Task: estimate the HSE06 ΔSCF on r2SCAN geometries result for an O atom (of a hydroxyl; neighbours Zn at 2.03 Å (which has 5 O), Zn at 2.05 Å (4 O), In at 2.26 Å (6 O); H at 0.969 Å; 0.97 Å from the defect) at interstitial H (charge +1; as a hydroxyl; nearest metals Zn at 2.4 Å, Zn at 2.4 Å, Zn at 2.5 Å, Zn at 2.6 Å and In at 2.8 Å) in amorphous InZnO_x (In/Zn = 1/2) (remark: a learned potential made the glass; without the cell's charged background, about 0.2 eV higher per unit of positive charge).
Answer: O 1s BE shift vs. mean O BE of the defect-free film 2.01 eV

Task: estimate the DD-PBE0 on HSE06 geometries result for Ni replacing La (NiLa) in hexagonal La2O3 (space group P-3m1) (charge +1, spin 2, about Cs symmetry, nucleus: La with 7 O at 2.32 to 2.68 Å, 5.97 Å from the atom with the most spin) (remark: a lower, rearranged state exists).
Answer: Voronoi atomic spin population ρ 0.013 electrons

Q: What does HSE06-D3(BJ)//r2SCAN+rVV10 with a ωB97M-V cluster correction give for the etch step (*Si)3Si(OCH3) + HCl(g) → (*Si)2SiCl(OCH3) + *SiH (HCl breaking the Si-Si back bond) on H-terminated Si(111) (one H per surface Si atom) (computational cell spanning 1.15 nm² in the surface plane) (remark: not checked against measurements)?
A: The adsorption energy ΔE_ads of the unreacted species (more negative = more strongly bound) is -0.30 eV and the ΔE_rxn from isolated reactants to product is -0.20 eV.

Q: What does r2SCAN give for N on Si's site with added H near the interface of SiO2 on Si0.75Ge0.25(001) strained to Si (8.1 Å into the Si0.75Ge0.25 from interface 1) (remark: one site in one model; one charge is only metastable; the passivant doesn't stay bonded at the defect; the same calculation in HSE06 missed its lab check)?
A: The (+1/0) charge transition level above the VBM of Si0.75Ge0.25 is -0.58 eV.

Task: estimate the G0W0@ωB97X-D3(BJ)//ωB97X-D3(BJ) result for gaseous Sn(tBu) (name: (tert-butyl)tin) (remark: not checked against measurements).
Answer: E_B of occupied level 7 (numbered from the HOMO, degenerate levels grouped) 13.2 eV, E_B of occupied level 8 (numbered from the HOMO, degenerate levels grouped) 13.7 eV, E_B of occupied level 9 (numbered from the HOMO, degenerate levels grouped) 15.0 eV, E_B of occupied level 10 (numbered from the HOMO, degenerate levels grouped) 15.8 eV, E_B of occupied level 11 (numbered from the HOMO, degenerate levels grouped) 18.0 eV and E_B of occupied level 12 (numbered from the HOMO, degenerate levels grouped) 22.2 eV

Q: What does DD-RSH-CAM give for Sc replacing In (ScIn) in wurtzite InN (remark: this method missed its lab check)?
A: The only stable charge state q is 0.00 e.

Task: estimate the ωB97M-V/SMD//B3LYP-D4 result for the attack of aqueous F⁻, accompanied by NH4⁺, on SiGe (modeled by the GeH(SiH3)2-SiH3 cluster) with rupture of the Ge–Si bond (1 M pre-complexed etchant, +3 explicit H2O, direct reaction, no adduct formed) (remark: this method missed its lab check; ωB97M-V's barriers for Ge and SiGe are far above those from measured etch rates).
Answer: gas-phase electronic contribution to ΔG‡ at 25 °C 149.3 kJ/mol, continuum solvation term of the activation Gibbs energy ΔG‡ at 25 °C -28.3 kJ/mol, ZPE correction to the activation free energy at 25 °C 1.1 kJ/mol, thermal enthalpy term in the activation free energy at 25 °C 1.6 kJ/mol and entropy term (-TΔS) of the free energy barrier at 25 °C 51.0 kJ/mol

Q: What does HSE06 (relaxed in HSE06) give for hydrogen interstitial (H_i) in amorphous In-Sn oxide with In:Sn = 5:1 (electron chemical potential at the CBM, ½H2 as the reservoir) (remark: a learned potential made the glass; not checked against measurements)?
A: The SD of E_form over sites (charge state +1) is 0.22 eV and the standard deviation of the formation energy over sites in charge state -1 (only hydride configurations counted for charge -1) is 0.42 eV.

Q: What does HISS + one-dimensional multiphonon theory with HSE06 coupling give for Na replacing Al (NaAl) in wurtzite AlN (space group P63mc) (total magnetization (μB): 2 for q = 0, 1 for q = -1, metastable minimum for q = -1) (remark: from an extrapolated curve; other routes probably dominate; such values missed their lab check badly, and real capture can be far faster)?
A: The direct non-radiative multiphonon capture cross-section for holes at 300 K, defect initially in charge state -1 is 8.7e-18 cm².

Q: What does r2SCAN+rVV10 give for the reaction O-H* + SiH(NMe2)3 → O-SiH(NMe2)2* + HNMe2 (first ligand exchange) on hydroxylated monoclinic HfO2(-111), with 2.3 terminal OH and 2.3 bridging OH per nm² (1.31 nm² cell) (remark: not checked against measurements)?
A: The binding energy of the reactant to the surface (negative if bound) is -1.31 eV and the energy of reaction ΔE_r at the most favourable site studied (reactants and products both separated) is -1.76 eV.

Task: estimate the HSE06 result for Mg replacing Sc complexed with F replacing O (MgSc–FO) in C-type Sc2O3 (ground-state structure at each charge state q) (remark: not checked against measurements).
Answer: defect relaxation volume for q = 0 -0.9 Å³, lowest (most negative or least positive) strain derivative of the formation energy among defect orientations, (001) biaxial tension, q = 0 6 meV/%, max. slope of formation energy vs. (001) biaxial tensile strain across orientational variants of the defect, charge 0 18 meV/%, lowest slope of formation energy vs. tensile strain among defect orientations, uniaxial stress along [110], charge 0 -4 meV/% and strain derivative of the defect formation energy for uniaxial stress along [110] (tensile strain positive), charge state 0, maximum over defect orientations 11 meV/%

Q: What does r2SCAN give for Be diffusion by exchange with a vacancy in cubic Ag (space group Fm-3m) (on the Ag sublattice, in a pair with one Ag vacancy)?
A: The net Bader charge of the Be atom in the transition state is 1.06 e, the Be magnetic moment at the saddle point is 0 Bohr magnetons, the transition-state relaxation volume is -10.9 Å³ and the minimum Be-Ag distance at the transition state is 2.43 angstrom.

Task: estimate the r2SCAN+rVV10 result for the short-circuited IrO2(101)/wz-ZnO(0001)/IrO2(101) heterostructure with each electrode terminated by its O plane (8 cation planes thick, rutile IrO2 strained to fit the film, abrupt single-domain model, planes counted from the interface that the polarization points away from) (remark: not checked against measurements).
Answer: plane-resolved DOS at E = E_F in cation plane no. 1 0.080 per eV per cation, plane-resolved DOS at E = E_F in cation plane no. 2 0.030 per eV per cation, plane-resolved DOS at E = E_F in cation plane no. 3 0.0015 per eV per cation, plane-resolved DOS at E = E_F in cation plane no. 4 0.00024 per eV per cation, plane-resolved DOS at E = E_F in cation plane no. 5 0.00024 per eV per cation and plane-resolved DOS at E = E_F in cation plane no. 6 0.00099 per eV per cation

Task: estimate the PBEsol result for rock salt-type ZnO:Co (8.33% of cations) (zero stress, one Zn44Co4O48 special quasirandom structure (SQS)) (remark: the same calculation in r2SCAN+rVV10 missed its lab check; a structure has almost no gap, so the k-mesh may be too coarse).
Answer: energy relative to the wurtzite phase 213.6 meV per formula unit

Task: estimate the RPBE on r2SCAN+rVV10 geometries result for a shorted capacitor of polar (Pca21) HfO2 (001) between Ti-ended TiN(111) electrodes (8 cation planes thick, rock-salt TiN strained to fit the film, abrupt single-domain model, polarization counted from cubic fluorite, with 1/2 O added for each outermost cation at its top interface, polarized away from the top interface) (remark: not checked against measurements).
Answer: ΔΦ_Bn (top interface, vs. stoichiometric interface) -0.14 eV

Task: estimate the PBEsol ΔSCF on HSE06 geometries result for a Si atom (bonded to 4 C at 1.88 to 1.91 Å; 4.2 Å from the defect's centre; 5.3 Å into the 4H-SiC from the interface) at interstitial H (charge +1; 1.9 Å into the 4H-SiC from the interface) in a stack of nitrided SiO2 on 4H-SiC(11-20) (remark: atoms' shifts narrowly missed their lab check; one small model of the interface; the frozen core made Si's shifts 12% too large in test molecules).
Answer: Si 2p XPS peak shift toward higher binding energy relative to the mean line inside defect-free 4H-SiC 0.41 eV, initial-state (IS) core-level shift ΔE_IS of Si 2p, with the mean binding energy inside defect-free 4H-SiC taken as zero 0.40 eV and screening term in ΔE_B(Si 2p), with the mean line inside the defect-free 4H-SiC taken as zero 0.01 eV